Task: estimate the r2SCAN with HSE06 band edges result for ScIr/N-terminated diamond(111) (remark: this method failed its lab check).
Answer: electron Schottky barrier 1.50 eV and hole Schottky barrier 3.79 eV

Q: What does r2SCAN with HSE06 band edges give for PdGe on InGaP2(110) (remark: this method failed a lab check: a barrier's change between two contacts on one III–V crystal; this method failed a lab check: a barrier's change between two nitrides or other such compounds on Si or Ge)?
A: The electron Schottky barrier is 0.92 eV and the hole Schottky barrier is 0.81 eV.

Q: What does r2SCAN with hybrid band edges give for the Ta0.8Si0.2O1.46N0.63/Si insulator-semiconductor interface (remark: a learned potential made the glass; this method failed its lab check)?
A: The conduction band offset of the insulator with respect to the semiconductor is 0.299 eV and the valence band offset of the semiconductor with respect to the insulator is 2.713 eV.

Task: estimate the r2SCAN result for Bi substituting for Si at the NiSi2(001)/Si(001) interface (1.69×10¹⁴/cm²) (remark: the Fermi level reaches a band edge; an idealized interface; this method failed its lab check).
Answer: n-type Schottky barrier height -0.03 eV and Schottky barrier height for holes 0.81 eV

Task: estimate the r2SCAN+rVV10 with HSE06 band edges result for CuPd(110) deposited on La2SiO5(−101).
Answer: electron Schottky barrier 3.13 eV

Q: What does r2SCAN+rVV10 with HSE06 band edges give for C2/m Hf2Te(100) on Pnma LaYO3(110) (remark: this method failed a lab check: a barrier's change between two metals on one substrate)?
A: The electron Schottky barrier is 2.13 eV and the hole Schottky barrier is 4.23 eV.

Task: estimate the r2SCAN+rVV10 with HSE06 band edges result for Fm-3m Co2FeAl(111) on Pnma TlF3(101) (remark: this method failed a lab check: a barrier's change between two metals on one substrate).
Answer: electron Schottky barrier -0.83 eV and hole Schottky barrier 4.07 eV

Q: What does r2SCAN with hybrid band edges give for the Hf0.9Zn0.1O1.16N0.5/4H-SiC insulator-semiconductor interface (remark: a learned potential made the glass; this method failed a lab check: barrier for electrons)?
A: The conduction band offset of the insulator with respect to the semiconductor is 0.19 eV.

Q: What does r2SCAN+rVV10 with HSE06 band edges give for P63/mcm Nb5N6(10-10) on Fd-3m Si(100) (remark: this method failed a lab check: a barrier's change between two metals on one substrate)?
A: The electron Schottky barrier is 0.47 eV and the hole Schottky barrier is 0.65 eV.

Task: estimate the r2SCAN+rVV10 with HSE06 band edges result for Au(111) deposited on CdF2(111).
Answer: electron Schottky barrier 1.18 eV

Q: What does r2SCAN with HSE06 band edges give for Ru2Si/Si(111), with Se segregated at the interface (remark: this method failed its lab check)?
A: The electron Schottky barrier is 0.42 eV and the hole Schottky barrier is 0.70 eV.

Task: estimate the r2SCAN with HSE06 band edges result for Os/ZnO(10-10) (remark: this method failed its lab check).
Answer: electron Schottky barrier 0.28 eV and hole Schottky barrier 2.22 eV